{"compound": "ordinary bond between two As atoms in the near-interface region of Al₂O₃ on (001)-oriented, As-terminated In₀.₅Ga₀.₅As", "system": "1.2 Å into the In0.5Ga0.5As from interface 2, the lower As-terminated (001) face of In0.5Ga0.5As against Al2O3, at a site bonded to 1 Al + 1 As + 1 Ga + 1 In", "method": "HISS", "remark": "one site in one model; one charge is only metastable; a lower state of another sort isn't counted; includes a wider rearrangement of the stack; the same calculation in HSE06 missed its lab check", "+1/0 trap level above the In₀.₅Ga₀.₅As valence band edge [eV]": -0.06}